| Formula | Space group | Case | Method | Remark | Result |
|---|---|---|---|---|---|
| cubic Y2O3 | Ia-3 | Sc on Y's site, on the Y site with 6 O neighbours at a mean 2.28 Å, net spin 1 μB at charge +1 and 0 μB at charge 0 | DD-r2SCAN | from an extrapolated curve; such values missed their lab check | relaxation energy in charge state +1, from the equilibrium geometry of charge state 0 1.21 eV; dimensionless Huang–Rhys coupling constant S for the defect relaxing in charge state +1 from its charge 0 geometry 32 |
| monoclinic HfO2 | P21/c | (Ti(Hf) + N(i)) complex, spin-polarized, total moment 0 μB at charge state +1 and 1 μB at charge state 0, not the lowest-energy structure but a metastable one at charge state 0 | r2SCAN + one-dimensional multiphonon theory with HSE06 coupling | one charge is never the lowest (negative U); from an extrapolated curve; other routes probably dominate; such values missed their lab check badly, and real capture can be far faster | σn(T = 300 K) for direct multiphonon capture of an electron at a defect of charge +1 8.8e-16 cm² |